Simulation summary

We ran r2SCAN+rVV10 on a film of cubic potassium sulfide (110) on cubic silicon (110), lattice match 3 and found that its ideal work of separation is 0.941 J m-2, its minimum distance across the interface d_min is 2.17 Å and its interface dipole (ID) is -2.90 eV.
When a film of orthorhombic Cs2Se3 (010) on tetragonal AlInAs2 (001) [zincblende (100)] is calculated with r2SCAN+rVV10, the ideal work of separation is 0.511 J m-2, the minimum distance across the interface d_min is 2.75 Å and the interface dipole (ID) is -2.65 eV.
When chromium (110) on top of B-type pentoxide-type niobium pentoxide (111) is calculated with r2SCAN+rVV10 (remark: this method failed a lab check: a work of adhesion's change between two substrates), the ideal work of separation is 2.05 J m-2, the work of adhesion (limited to the metal's work of cohesion) is 2.05 J m-2 and the Young contact angle θ_Y is 110 degrees.
We ran r2SCAN+rVV10 on Pnma Pt2Ge3(100) on P4/mmm NbRu(110) and found that its ideal work of separation is 3.67 J m-2, its minimum distance across the interface d_min is 2.37 Å and its contact potential difference V_CPD is 0.154 eV.
When a film of tetragonal magnesium fluoride (110) on tetragonal Sr4As2O (110) is calculated with r2SCAN+rVV10, the ideal work of separation is 0.704 J m-2, the minimum distance across the interface d_min is 2.37 Å and the interface dipole (ID) is 2.09 eV.
When a film of hexagonal niobium nitride (10-10) on rhombohedral boron subarsenide (10-11) is calculated with r2SCAN+rVV10 (remark: this method failed a lab check: work of separation), the ideal work of separation is 1.82 J m-2.
When Pnma ZrPtGe(001) on Pm-3n V3Sn(111) is calculated with r2SCAN+rVV10, the ideal work of separation is 4.07 J m-2, the minimum distance across the interface d_min is 2.50 Å and the contact potential difference V_CPD is 0.451 eV.
When a film of cubic scandium dodecaboride (100) on tetragonal zinc aluminum telluride (100) is calculated with r2SCAN+rVV10 (remark: this method failed a lab check: work of separation), the ideal work of separation is 0.403 J m-2.
When P-3m1 ZrS2(0001) on Fm-3m SrTe(100) is calculated with r2SCAN+rVV10, the ideal work of separation is 0.318 J m-2, the minimum distance across the interface d_min is 3.38 Å and the interface dipole (ID) is 0.622 eV.
We ran r2SCAN+rVV10 on a film of cubic ScPt3 (110) on hexagonal indium(III) selenide (10-10) (remark: this method failed a lab check: work of separation) and found that its ideal work of separation is 2.21 J m-2.
When Fm-3m Tl2PtCl6(111) on P63/mmc InGaO3(0001) is calculated with r2SCAN+rVV10, the ideal work of separation is 0.307 J m-2, the minimum distance across the interface d_min is 2.87 Å and the interface dipole (ID) is 0.0305 eV.
When rhodium (001) on top of titanium dioxide (101) (anatase type) is calculated with r2SCAN+rVV10 (remark: this method failed a lab check: a work of adhesion's change between two substrates), the ideal work of separation is 1.44 J m-2, the work of adhesion (limited to the metal's work of cohesion) is 1.44 J m-2 and the Young contact angle θ_Y is 122 degrees.
We ran r2SCAN+rVV10 on P-3m1 CaMg2N2(0001) on P42/mnm TiO2(100) and found that its ideal work of separation is 1.00 J m-2, its minimum distance across the interface d_min is 2.03 Å and its interface dipole (ID) is -1.93 eV.
When a film of cubic cobalt (100) on tetragonal manganese aluminum (001) is calculated with r2SCAN+rVV10, the ideal work of separation is 4.05 J m-2, the minimum distance across the interface d_min is 2.41 Å and the contact potential difference V_CPD is 0.648 eV.
We ran r2SCAN+rVV10 on a film of cubic palladium (111) on orthorhombic Cu3Al (001) and found that its ideal work of separation is 3.91 J m-2, its minimum distance across the interface d_min is 2.30 Å and its contact potential difference V_CPD is 0.811 eV.
We ran r2SCAN+rVV10 on R-3m CuAlO2(01-12) on I-42d AgGaS2(101) and found that its ideal work of separation is 0.963 J m-2, its minimum distance across the interface d_min is 1.96 Å and its interface dipole (ID) is -0.916 eV.
When Pm-3m FeCo(110) on Im-3m Cr(110) is calculated with r2SCAN+rVV10, the ideal work of separation is 5.45 J m-2, the minimum distance across the interface d_min is 2.52 Å and the contact potential difference V_CPD is 0.0573 eV.
We ran r2SCAN+rVV10 on a film of hexagonal erbium (10-10) on tetragonal Ba2ZrS4 (001) (remark: this method failed a lab check: work of separation) and found that its ideal work of separation is 1.36 J m-2.
When a film of orthorhombic cesium lead bromide (010) on cubic gallium arsenide (110) is calculated with r2SCAN+rVV10, the ideal work of separation is 0.479 J m-2, the minimum distance across the interface d_min is 2.55 Å and the interface dipole (ID) is -0.0434 eV.
When a film of orthorhombic titanium monoboride (001) on cubic titanium nitride (100) is calculated with r2SCAN+rVV10, the ideal work of separation is 4.33 J m-2, the minimum distance across the interface d_min is 1.48 Å and the contact potential difference V_CPD is 1.05 eV.
We ran r2SCAN+rVV10 on a film of orthorhombic bismuth tantalate (010) on hexagonal aluminum nitride (11-20) and found that its ideal work of separation is 1.56 J m-2, its minimum distance across the interface d_min is 1.90 Å and its interface dipole (ID) is -2.24 eV.
We ran r2SCAN+rVV10 on a film of cubic platinum (111) on hexagonal BaAg5 (0001) and found that its ideal work of separation is 3.06 J m-2, its minimum distance across the interface d_min is 2.62 Å and its contact potential difference V_CPD is 2.78 eV.
We ran r2SCAN+rVV10 on Fd-3m ZnAl2S4(111) on P63/mmc MoTe2(0001) and found that its ideal work of separation is 0.644 J m-2, its minimum distance across the interface d_min is 2.87 Å and its interface dipole (ID) is 0.831 eV.
When a film of orthorhombic YGe (001) on hexagonal ruthenium (10-10) is calculated with r2SCAN+rVV10, the ideal work of separation is 3.43 J m-2, the minimum distance across the interface d_min is 2.49 Å and the contact potential difference V_CPD is -1.60 eV.
We ran r2SCAN+rVV10 on I4/mcm Zr2Si(211) on Fm-3m Al(110) and found that its ideal work of separation is 2.74 J m-2, its minimum distance across the interface d_min is 2.52 Å and its contact potential difference V_CPD is -0.109 eV.
When I41/amd Mo2N(101) on P212121 BaSiO3(001) is calculated with r2SCAN+rVV10 (remark: this method failed a lab check: work of separation), the ideal work of separation is 1.45 J m-2.
We ran r2SCAN+rVV10 on a film of cubic NbRuSb (100) on cubic calcium selenide (100), lattice match 2 and found that its ideal work of separation is 1.53 J m-2, its minimum distance across the interface d_min is 2.68 Å and its interface dipole (ID) is 1.23 eV.
We ran r2SCAN+rVV10 on a film of hexagonal titanium (0001) on orthorhombic tantalum iridium telluride (001) and found that its ideal work of separation is 1.85 J m-2, its minimum distance across the interface d_min is 2.60 Å and its contact potential difference V_CPD is 0.123 eV.
We ran r2SCAN+rVV10 on a film of cubic lithium (100) on orthorhombic Ti3B4 (001) and found that its ideal work of separation is 1.53 J m-2, its minimum distance across the interface d_min is 2.54 Å and its contact potential difference V_CPD is -0.774 eV.
We ran r2SCAN+rVV10 on a film of trigonal CaMg2Bi2 (10-11) on tetragonal InGaSb2 (001) [zincblende (100)] and found that its ideal work of separation is 0.643 J m-2, its minimum distance across the interface d_min is 2.81 Å and its interface dipole (ID) is -0.661 eV.
We ran r2SCAN+rVV10 on titanium nitride (001) on top of δ-MoN-type molybdenum mononitride (10−11) and found that its ideal work of separation is 2.69 J m-2, its work of adhesion (limited to the metal's work of cohesion) is 2.69 J m-2, its Young contact angle θ_Y is 59.3 degrees and its interfacial separation is 1.90 Å.
We ran r2SCAN+rVV10 on a film of hexagonal tantalum disulfide (0001) on tetragonal hafnium silicate (100) (remark: this method failed a lab check: work of separation) and found that its ideal work of separation is 0.412 J m-2.